Simulation summary

Task: estimate the DD-RSH-CAM result for interstitial Ag in α-GeSe (Pnma).
Answer: r_min(Ag–Ge), charge state q = +1 2.49 angstrom and r_min(Ag–Ge), charge state q = -1 2.50 angstrom